Computed values

| Formula | Space group | Method | Remark | Hole mass (harmonic mean over directions) [m_e] |
|---|---|---|---|---|
| cubic barium aluminum tantalate | Fm-3m, cubic | HSEsol | doubtful | 1.165 |
| ZnGeTe2 | R3m | r²SCAN+rVV10 | - | 0.570 |